First-principles data

Q: What does r2SCAN+rVV10 give for Sm₃Ni₆Sb₅ (space group No. 59)?
A: The max. plasma freq. is 3.68 eV and the ω_p,max/ω_p,mid is 1.5.

Q: What does r²SCAN give for ScSbO4 (space group Cmmm) (temperature: 300)?
A: The κ_L,c(300 K) from DFT (r2SCAN) + phonon BTE is 52.64 W/m·K.

Q: What does r²SCAN give for NaSbSe₂ (space group No. 15)?
A: The volume per atom is 27.4 Å^3/atom.

Q: What does r2SCAN+rVV10 give for TaOBr3 (space group C2/m)?
A: The volume per atom is 25.8 Å^3/atom.

Q: What does r²SCAN give for CsZn2SnP3 (space group P42/mmc)?
A: The volumetric mass density is 4.62 g cm⁻³, the energy above the convex hull of competing phases is 38 meV per atom and the cohesive energy is 2.80 eV/atom.

Q: What does r²SCAN give for the (011̄1) surface of PbGe₂O₆ (space group No. 150)?
A: The E_surf is 1.28 J m-2.

Q: What does r²SCAN give for LaPd₃Au₉ (space group No. 12)?
A: The calculated E_gap is 0.00 eV.

Task: estimate the HSE06 result for TbBiO₃ (space group No. 148).
Answer: volume per atom 15.8 Å^3/atom